crystal & symmetry & case & functional & atomic volume [Å^3/atom] \\
\hline
hexagonal YGe & P6₃/mmc & starting from the wurtzite structure & r2SCAN meta-GGA & 31.7 \\